amorphous Ga$_2$O$_3$ (a-Ga$_2$O$_3$), Ga atom (bonded to 4 O at 1.79 to 1.93 Å) (the higher in coupling of 2 such), undefected host, quenched structure no. 6 / r2SCAN with semicore states (remark: such values missed their lab check; a learned potential made the glass) / quadrupole coupling C_Q of ⁷¹Ga 23.0 MHz
amorphous Ga-Zn mixed oxide with a molar Ga-to-Zn ratio of 1:1, Ga atom (bonded to 4 O at 1.80 to 1.89 Å), undefected host, quenched structure no. 4 / LAK on r2SCAN geometries (remark: such values missed their lab check; a learned potential made the glass) / quadrupole coupling C_Q of ⁷¹Ga 18.9 MHz
non-crystalline In–Ga–Zn oxide with [In]:[Ga]:[Zn] = 1:2:1, Ga atom (neighbours O at 1.83, 1.90 and 1.93 Å; H at 1.54 Å; nearest metal Zn at 2.82 Å; 1.54 Å from the defect) at an O vacancy holding one H (charge +1; as H on metal; the missing O was bonded to 1 In and 2 Ga; nearest metals Ga at 1.7 Å, In at 2.7 Å, Ga at 2.9 Å, Ga at 3.0 Å and Zn at 3.1 Å) / LAK on r2SCAN geometries (remark: such values missed their lab check; a learned potential made the glass) / quadrupole coupling C_Q of ⁷¹Ga -32.4 MHz / field-gradient asymmetry η 0.60
amorphous Ga-Zn oxide (Ga:Zn = 1:2), Ga atom (bonded to 4 O at 1.77 to 1.91 Å), defect-free, quenched sample 5 / r2SCAN with semicore states (remark: such values missed their lab check; a learned potential made the glass) / quadrupole coupling C_Q of ⁷¹Ga -23.3 MHz
non-crystalline In–Ga–Zn oxide with [In]:[Ga]:[Zn] = 1:4:1, Ga atom (bonded to 5 O at 1.86 to 2.02 Å), undefected host, quenched structure no. 7 / r2SCAN with semicore states (remark: such values missed their lab check; a learned potential made the glass) / quadrupole coupling C_Q of ⁷¹Ga 12.1 MHz
amorphous In-Ga oxide (In:Ga = 1:2), Ga atom (bonded to 4 O at 1.84 to 1.89 Å) (the lower in coupling of 2 such), defect-free, quenched sample 4 / r2SCAN with semicore states (remark: such values missed their lab check; a learned potential made the glass) / quadrupole coupling C_Q of ⁷¹Ga -9.1 MHz
amorphous Ga-Zn oxide (Ga:Zn = 2:1), Ga atom (neighbours O at 1.82, 1.85, 1.89 and 1.92 Å; nearest metal Zn at 2.63 Å; 2.88 Å from the defect) at interstitial H (charge +1; as a hydroxyl; nearest metals Ga at 2.4 Å, Ga at 2.4 Å, Ga at 2.6 Å, Ga at 2.9 Å and Ga at 2.9 Å) / DFT-r2SCAN (remark: such values missed their lab check; a learned potential made the glass; includes a lasting rearrangement of the glass; the sign means little, as η is near 1) / quadrupole coupling C_Q of ⁷¹Ga -23.9 MHz / field-gradient asymmetry η 0.99
non-crystalline In–Ga–Zn oxide with [In]:[Ga]:[Zn] = 2:1:3, Ga atom (bonded to 5 O; 2.84 Å from the defect) at an O vacancy holding one H (charge -1; as H on metal; the missing O was bonded to 1 In and 2 Zn; nearest metals Zn at 1.2 Å, In at 1.8 Å, Zn at 2.0 Å, Zn at 3.2 Å and Zn at 3.3 Å) / DFT-r2SCAN (remark: such values missed their lab check; a learned potential made the glass; it may ionize in a larger cell; metals trap two of the electrons, and in HSE06 such forms are almost never as stable as charge +1) / quadrupole coupling C_Q of ⁷¹Ga 12.7 MHz / field-gradient asymmetry η 0.61
amorphous In-Ga mixed oxide with a molar In-to-Ga ratio of 1:1, Ga atom (bonded to 4 O; 3.06 Å from the defect) at interstitial H (charge -1; as a hydroxyl; nearest metals Ga at 2.6 Å, In at 2.7 Å, In at 2.9 Å, In at 2.9 Å and Ga at 2.9 Å) / LAK on r2SCAN geometries (remark: such values missed their lab check; a learned potential made the glass; metals trap two of the electrons, and in HSE06 such forms are almost never as stable as charge +1) / quadrupole coupling C_Q of ⁷¹Ga -31.5 MHz
amorphous Ga-Zn mixed oxide with a molar Ga-to-Zn ratio of 5:1, Ga atom (bonded to 6 O; to 5 O without the defect; 2.61 Å from the defect) at interstitial H (charge -1; as a hydroxyl; nearest metals Zn at 2.2 Å, Ga at 2.6 Å, Ga at 2.7 Å, Ga at 2.8 Å and Ga at 2.9 Å) / HSE06 on r2SCAN geometries (remark: such values missed their lab check; a learned potential made the glass; metals trap two of the electrons; includes a lasting rearrangement of the glass) / quadrupole coupling C_Q of ⁷¹Ga -23.9 MHz
amorphous In-Ga mixed oxide with a molar In-to-Ga ratio of 2:1, Ga atom (bonded to 6 O; to 5 O without the defect; 2.58 Å from the defect) at two interstitial H from a split H2 (charge 0; as one H on metal and a hydroxyl; the metals nearest to either H are In at 1.8 Å, Ga at 2.6 Å, In at 2.7 Å, In at 2.7 Å and In at 2.8 Å) / HSE06 on r2SCAN geometries (remark: such values missed their lab check; a learned potential made the glass) / quadrupole coupling C_Q of ⁷¹Ga -11.7 MHz
non-crystalline In–Ga–Zn oxide with [In]:[Ga]:[Zn] = 3:2:1, Ga atom (neighbours O at 1.80, 1.83, 1.84 and 1.99 Å; nearest metal In at 2.89 Å; 2.34 Å from the defect) at an O vacancy (charge +2; the missing O was bonded to 2 In and 1 Ga; nearest metals Ga at 2.3 Å, In at 2.5 Å, In at 2.6 Å, Zn at 2.9 Å and In at 3.1 Å) / LAK on r2SCAN geometries (remark: such values missed their lab check; a learned potential made the glass) / quadrupole coupling C_Q of ⁷¹Ga 29.8 MHz / field-gradient asymmetry η 0.35